Calculated properties

Pt2TlZn (P4/mmm) by LDA (remark: doubtful: it includes the strain energy of another functional's geometry) → formation energy -0.19 eV/atom
GaAl2P3 (I-4m2) by PBEsol (remark: without LO-TO splitting) → highest zone-center phonon frequency 448 cm-1
In2AlGaO6 (Cm), (001)-plane biaxial strain: -0.8% by HSE06@PBE → calculated band gap 3.30 eV
AlTaO4 (aluminum orthotantalate) (Pc) by PBEsol → calculated band gap 3.23 eV